lead-doped 4H-SiC (P6_3mc) with [Pb_Si] = 7.6×10²⁰ cm⁻³ (1.56% of that sublattice), periodic array of neutral dopants, site beside 4 C (hexagonal), at the undoped r2SCAN lattice, a competing form, moved to the site beside 4 C (quasi-cubic), site symmetry 3m / r2SCAN meta-GGA (remark: not checked against measurements) / energy relative to the preferred form with site symmetry 3m 0.09 eV / mean nearest-neighbor distance of Pb 2.146 Å / shortest nearest-neighbor distance of Pb 2.145 Å / longest nearest-neighbor distance of Pb 2.147 Å / displacement of Pb from the lattice site 0.03 Å
diamond (Fd-3m) with 1.56% of the C atoms replaced by Te (2.8×10²¹ cm⁻³), periodic array of neutral dopants, at the undoped r2SCAN lattice, third-lowest competing form, site symmetry -43m / r2SCAN meta-GGA (remark: not checked against measurements) / energy relative to the preferred form with site symmetry 3m 0.28 eV / mean nearest-neighbor distance of Te 1.896 Å / displacement of Te from the lattice site 0.00 Å